formula; symmetry; system; theory; result
Ga3Al4N3As4; Imm2; Si substituting for As (site 2 of 4), 12.5% Si; GGA-PBEsol; density of states within about 0.4 eV of the Fermi level 0.156 states/eV per atom
LaPt₂ZnSi(100) surface; P4/nmm, #129; 8.4 Å thick; HSE06 hybrid DFT; work function 3.58 eV
Cd₂STe; R3m, #160; -; r2SCAN meta-GGA; "lattice constant a 4.393 Å; lattice constant c 86.32 Å"
CaRh₆Ge₃Sb; P-6m2, #187; -; HSE06 hybrid DFT; density of states within about 0.4 eV of the Fermi level 0.272 states/eV per atom
Cd₂Mg₅ZnTe₈; Amm2, #38; -; HSE06 hybrid DFT; mean electron effective mass 0.16 electron masses
Sr₂Ag(101) surface; I4/mcm, #140; 13.2 Å thick; r2SCAN meta-GGA; work function 2.54 eV
Nb4CuSi; P4/mcc; -; r2SCAN+SOC; density of states within about 0.4 eV of the Fermi level 0.830 states/eV per atom
K₂AgAuC₄; Pmmm, #47; -; GGA-PBEsol; volume 24.4 Å³ per atom